At the r2SCAN level, Zn2Au5 (Ibam) shows a CIELAB lightness of 87, an a* (CIELAB colour) of 1, a colour coordinate b* of 4 and a colour coordinate C* (CIELAB) of 4.